First-principles data

compound & space group & system & functional & remark & result \\
\hline
ScAlAs$_2$ & R$\bar{3}$m & - & revPBE & - & density of states within about 0.4 eV of the Fermi energy 0.213 states/eV per atom \\
Ca2Cd2SbAsI2 & Fmm2 & - & PBE+D3(BJ) & - & electron effective mass 0.22 m_0 \\
ordered InSe$_{0.5}$S$_{0.5}$ & Pm & freestanding sheet, 1-layer slab & HSE06@PBE & - & calculated energy band gap 2.5 eV \\
ordered W$_{0.5}$Mo$_{0.5}$Ge$_{0.5}$Si$_{1.5}$ & Amm2 & - & PET-OMAD-S (machine-learned potential) & without LO-TO splitting & highest Γ-point phonon frequency 395 1/cm \\